Simulation summary

amorphous mixed oxide of indium, gallium and zinc in the atomic proportions 3:2:1, O atom (bonded to 1 In and 2 Ga at 1.79 to 2.04 Å), quenched sample no. 7, free of defects by LAK on r²SCAN geometries (remark: such values missed their lab check; a learned potential made the glass) => ¹⁷O C_Q 5.73 MHz